Al3Si2 (space group Pmma); PBEsol; density: 2.55 g/cm³; energy above competing phases: 76 meV/atom; states at Fermi level: 0.31 per eV per atom